Computed values

amorphous SiO2 with 4.1 OH/nm², HfCl4 adsorbed on a full inhibitor layer of (3-aminopropyl)triethoxysilane (bound by APTES + H* → SiC7H18NO2* + C2H6O; 1.4 per nm²), 1.45 nm² cell by r2SCAN+rVV10 (remark: not checked against measurements; one patch of a glass that a learned potential made; the slab has a lower form) → molecular adsorption energy (negative if bound) -0.88 eV